F on O's site in amorphous In-Ga-Zn oxide (In:Ga:Zn = 4:1:1) (at an O site originally bonded to In at 2.05 Å, In at 2.18 Å, In at 2.26 Å, In at 2.46 Å) was studied in HSE06 (relaxed in HSE06) (remark: a learned potential made the glass; not checked against measurements; one site in one model), where its Fermi level, counted upwards from the conduction band minimum, at which the ion takes two electrons and parts into a neutral O vacancy and a distant ion (charge +1) equals 0.98 eV.
Ni(iPr-dad)2 adsorbed on Ni/Si-terminated NiSi(111) precovered with 2.6 H per nm² (1.54 nm² cell, iPr-dad: 1,4-diisopropyl-1,4-diazabutadiene) was studied in rev-vdW-DF2 (remark: this method missed its lab check on clean surfaces), where its adsorption energy, with more negative values meaning stronger binding equals -1.32 eV.
The band of the rock of CH3 bonded to C (mixed with the C-C stretch of CH2 bonded to C and Si; wag of CH2 bonded to C and Si; one mode per cell) at the reacting site after the step O-H* + Si(nPr)Cl3 → O-Si(nPr)Cl2* + HCl on α-cristobalite SiO2(101) surface with 4.9 single silanol groups per nm² (1.6 nm² cell) was studied in rev-vdW-DF2 (remark: not checked against measurements; the product may have lower forms), where its per-cell infrared absorption intensity for light polarized normal to the surface equals 0.1 km/mol.
An unsupported Ø 1.19 nm nanowire with [0001] axial orientation, made of Ni2Al3 [P-3m1] (40 atoms per repeat, as Al24Ni16) was studied in RPBE on rescaled r2SCAN geometries (remark: this method missed its lab check on elements' work functions), where its work function equals 4.41 eV.
a free-standing (110) slab of tetragonal (P42/nmc) ZrO2 with 6 cation layers (indexed on a 3.6 × 3.6 × 5.2 Å cell, with 1 HF taken up on each face per 26 Å² cell) was studied in r2SCAN+rVV10 (remark: not checked against measurements; the bare film is only metastable; it may have no barrier to the lower form; sensitive to the arrangement of H; only metastable), where its ionization energy shift with respect to the bare film (referenced to the bulk band edge, average of both faces) equals -0.04 eV.
An ordered monolayer of C6H6O (R-OH → RO* + ½ H2, R = phenyl) on adsorbate-free Al(111) surface (4.15 molecules per nm², 2 per cell) was studied in optB88-vdW on rev-vdW-DF2 geometries (remark: not checked against measurements; a thicker slab binds a little more weakly), where its reaction energy per molecule relative to the uncoated surface and gas-phase molecules (negative = favorable) equals -1.62 eV.
Within PBEsol ΔSCF on HSE06 geometries, an O atom (bonded to 2 Si at 1.61 to 1.65 Å with an angle of 138°; 3.3 Å from the defect's centre; 0.4 Å into the amorphous SiO2 from the interface) at a Si dangling bond (backed by three Si, a centre of the Pb family) (charge 0; spin moment 1 μB; 1.0 Å into the Si0.75Ge0.25 from the interface) in a stack of SiO2/strained-Si0.75Ge0.25(110) (in-plane lattice constant of Si) (remark: atoms' shifts narrowly missed their lab check; one small model of the interface) is found to have an O 1s chemical shift due to initial-state effects, relative to the same atom in the defect-free system of 0.00 eV and a core-hole screening contribution to the O 1s shift with respect to the same atom in the absence of the defect of -0.03 eV.
Within RPBE on rescaled r2SCAN geometries, P bound to the Si vacancy in trimolybdenum silicide [Pm-3n] (P next to 12 Mo, including the vacancy's formation, P taken from P2 gas, removed Si referred to the pure element) (remark: not checked against measurements) is found to have a solution energy without ZPE correction of -0.04 eV and a dissolution energy with r2SCAN zero-point correction of -0.02 eV.
the elementary step SiH2Cl2* → SiHCl2* + H* on the Si termination of TaSi2(10-12) at 9.2 nm⁻² Cl precoverage (1.53 nm² cell) was studied in r2SCAN+rVV10//rev-vdW-DF2 (remark: the same calculation in rev-vdW-DF2 missed its lab check on clean surfaces' barriers; the layer has a lower arrangement that the search missed; the barrier may be too high, as the path starts above the reactants' lowest state; the surface itself rearranges; counts from the reactant's rearranged layer; the top may be too high, as its layer is in a higher form than the reactant's; may include a further rebuilding of the surface; the layer is metastable; it binds differently on the clean surface), where its coverage-induced shift of the transition-state energy from its clean-surface value, both relative to the gas phase equals 3.00 eV.
diffusion of the pair of substitutional Ag and a vacancy on Ru sites along the Σ3 (112)[1-10] symmetric tilt grain boundary in CsCl-type RuAl was studied in RPBE (remark: not checked against measurements), where its point-defect segregation energy from bulk RuAl (negative if exothermic) equals -0.69 eV.
a monolayer of TiOI2 isostructural with NbOI2 (in a form with the cell's two metals shifted opposite ways, on the polar form's lattice) was studied in DFT (LDA) (remark: not checked against measurements; rough, as the gap is nearly or fully closed; the gap closes away from the polar form, so it's sensitive to the k-mesh), where its E_rel (reference: polar structure) equals 1.06 meV per 8-atom cell.
MgZnO2 (Pmc21) with 6.25% of the Zn sites occupied by Ga (1.3×10²¹ cm⁻³) (ordered alloy, periodic array of neutral dopants, at the undoped r2SCAN lattice, no spin-orbit coupling) was studied in HSE06 on r2SCAN geometries (remark: not checked against measurements), where its Fermi velocity relative to that of the undoped band, corrected for supercell zone folding equals 1.03, its spectral weight of the unfolded band at the Fermi surface equals 98 %, its Ga-projected weight of the band at EF equals 3.7 % and its replaced-atom character of the undoped band at the Fermi surface equals 1.9 %.
The Bi_V defect in vanadium nitride [P-6m2] was studied in DFT (r2SCAN), where its QTAIM atomic charge q(Bi) equals 1.33 e, its Bi site moment, m(Bi) equals 0 μ_B, its trace of the relaxation volume tensor equals 12.8 Å3, its minimum Bi-N distance equals 2.25 Å and its minimum Bi-V distance equals 2.71 Å.
Within harmonic transition-state theory on optB88-vdW//rev-vdW-DF2, SiH4* dissociation to SiH3* + H* on the (111) face of Si-terminated CoSi2 carrying 1.8 PF3 per nm² (1.12 nm² cell) (remark: the same calculation in rev-vdW-DF2 missed its lab check on clean surfaces' barriers) is found to have a log10 of the rate constant of the forward reaction in s⁻¹ at 200 °C of 6.0, a log10 of the rate constant of the forward reaction in s⁻¹ at 300 °C of 7.0, a log10 of the rate constant of the forward reaction in s⁻¹ at 400 °C of 7.8, a log₁₀(k_−1/s⁻¹), reverse step, per site with θ = 1 for each reacting adsorbate, T = 300 °C of 3.1 and a log10 of the reactive sticking coefficient at 300 °C, neglecting site blocking by the layer of -4.0.
Within RPBE//rev-vdW-DF2, SiHCl3* dissociation to SiCl3* + H* on the (10-12) face of Si-terminated NbSi2 carrying 3.9 N(CH3)2 per nm² (1.53 nm² cell) (remark: the surface itself rearranges; the barrier may be too low, as DFT didn't follow the whole path; the reactant is unbound in this method, so this means little) is found to have an activation barrier relative to the adsorbed reactant of 1.41 eV.
Within ωB97M-V/SMD//B3LYP-D4, the aqueous cleavage of the In-N bond of InF2(H2O)-NHIn(OH)2(H2O) (a cluster model of InN) by H2O2 (keeping its O-O bond) (3 further explicit waters, etchant at 1 mol/L, a path on which the metal first binds the new group) (remark: this method missed its lab check; the metal has fewer neighbors than in many solids, so may react far more easily than its film; the metal may hold too few waters; ωB97M-V's barriers on metals are below measured ones; forms with a further bridge, which can be much lower, were left out) is found to have a Gibbs free energy of activation ΔG‡ at 25 °C for the greatest climb from the reactants or any previously reached minimum of 71.2 kJ/mol and a log10 of the Eyring rate constant per bond (s⁻¹) at 25 °C and 1 M etchant of 0.3.
Within DFT (r2SCAN), an O atom (bonded to 1 In and 2 Zn; to 1 In and 3 Zn without the defect; 1.68 Å from the defect) at interstitial H (charge -1; as a hydroxyl; nearest metals Zn at 2.2 Å, Zn at 2.4 Å, Zn at 2.5 Å, In at 2.7 Å and In at 2.7 Å) in amorphous indium-zinc oxide (1:2 In:Zn) (remark: such values missed their lab check; a learned potential made the glass; metals trap two of the electrons, and in HSE06 such forms are almost never as stable as charge +1; includes a lasting rearrangement of the glass) is found to have a ¹⁷O quadrupolar coupling constant C_Q of 3.26 MHz and a quadrupolar asymmetry parameter ηQ of 0.28.
the gas-phase abstraction Ti(N(CH3)2)2Cl2 + H → Ti(CH3NCH2)(N(CH3)2)Cl2 + H2 was studied in transition-state theory with Eckart tunneling on PW6B95-D3(BJ)//ωB97X-D3(BJ) (remark: not checked against measurements), where its log10 of the high-pressure-limit rate constant (cm³ molecule⁻¹ s⁻¹) at 100 °C equals -11.9, its log10 of the high-pressure-limit rate constant (cm³ molecule⁻¹ s⁻¹) at 200 °C equals -11.7, its log10 of the high-pressure-limit rate constant (cm³ molecule⁻¹ s⁻¹) at 300 °C equals -11.6 and its log10 of the high-pressure-limit rate constant (cm³ molecule⁻¹ s⁻¹) at 400 °C equals -11.4.
Within B3LYP-D4/C-PCM, the first intermediate in the aqueous cleavage of the Si-Si bond of SiHF-Si on an edge of a ten-atom cage cut from silicon and capped with H, as on a (100) face (a cluster model of silicon) by HF2⁻ with NH4⁺ (3 further explicit waters, etchant at 1 mol/L, its parts already together, associative path; at this point: adduct) is found to have an interatomic distance r(Si-Si) for the bond to the departing group of 2.358 Å.
Within r2SCAN+rVV10, a C atom (bonded to 2 C and Si, and to Mo of the surface) of intact adsorbed SiPh(OMe)3 on bare Mo(110) slab (coverage 0.65 per nm²) is found to have a d(C–C) of 1.47 Å, an internuclear distance of the carbon-silicon bond of 1.80 Å, a length of the C-Mo bond to the substrate of 2.17 Å and a height above the topmost non-hydrogen atom of the adsorbate-free surface of 2.3 Å.
Within ωB97M-V/SMD//B3LYP-D4, the aqueous cleavage of the In-N bond of InCl2(H2O)-NHIn(OH)2(H2O) (a cluster model of InN) by H2O2 (keeping its O-O bond) (3 further explicit waters, etchant at 1 mol/L, a path on which the metal first binds the new group) (remark: this method missed its lab check; the metal has fewer neighbors than in many solids, so may react far more easily than its film; the metal may hold too few waters; ωB97M-V's barriers on metals are below measured ones; forms with a further bridge, which can be much lower, were left out) is found to have a gas-phase electronic component of the free-energy barrier at 25 °C of 47.1 kJ/mol, an implicit-solvent correction to the activation free energy at 25 °C of 19.0 kJ/mol, a contribution of the zero-point energy change to the free energy of activation at 25 °C of -5.3 kJ/mol, a finite-temperature enthalpy correction to the Gibbs free energy barrier (without ZPVE) at 25 °C of -1.4 kJ/mol and an entropic contribution (−TΔS‡) to the Gibbs free energy of activation at 25 °C of 1.9 kJ/mol.
polar orthorhombic (Pca21) HfO2 with Y on 3.12% of the cation sites and P on 3.12% of the cation sites (stress-free, one quasi-random Hf30YPO64 cell) was studied in r2SCAN+rVV10, where its average QTAIM atomic charge of Y equals 2.25 e, its average QTAIM atomic charge of Hf equals 2.73 e, its average QTAIM atomic charge of P equals 3.83 e and its average QTAIM atomic charge of O equals -1.38 e.
The Hg_Ti defect in rutile titanium dioxide (net spin 0 μB at charge 0 and 1 μB at charge -1, in a metastable form at charge -1) was studied in DD-r2SCAN (remark: one charge is never the lowest (negative U); depends on the cell's size), where its ΔQ (0/-1) equals 1.51 amu^½ Å and its maximum atomic displacement between charge states 0 and -1 equals 0.09 Å.
Within harmonic transition-state theory on rev-vdW-DF2, the CO2* → CO* + O* step on a θ-CuAl2(101) slab with mixed Al/Cu termination (remark: this method missed its lab check on barriers; the surface itself rearranges) is found to have a log10 of the rate constant of the forward reaction in s⁻¹ at 200 °C of 6.9, a log10 of the rate constant of the forward reaction in s⁻¹ at 300 °C of 8.1, a log10 of the rate constant of the forward reaction in s⁻¹ at 400 °C of 8.9, a log₁₀(k_−1/s⁻¹), reverse step, per site with θ = 1 for each reacting adsorbate, T = 300 °C of 0.1 and a log10 of the reactive sticking coefficient at 300 °C of -2.0.